formula  symmetry  method  magnetic moment per atom [μ_B/atom]
trigonal Bi₂MnO₆  P3̄1c  r²SCAN+U  0.00